Calculated properties

orthorhombic GeSiTi in F222 | GGA-PBEsol | lattice constant a 4.881 Å | lattice constant b 8.356 Å | lattice constant c 8.632 Å
A15 Mo3Pt in Pm-3n, point defect Au_Pt, with 12.5% gold | GGA-PBEsol | lattice constant a 4.962 Å | mean distance from the doped site to its 12 nearest neighbours 2.789 Å | change in volume per atom 0.273 %
cuprostibite (dicopper antimonide), point defect Au_Cu (9-fold site), 1 of 16 replaced | GGA-PBEsol | lattice constant a 3.988 Å | lattice constant c 6.067 Å | mean distance from the doped site to its 9 nearest neighbours 2.762 Å | change in volume per atom 2.252 %
La3AlC in Pm-3m | GGA-PBEsol | lattice constant a 5.131 Å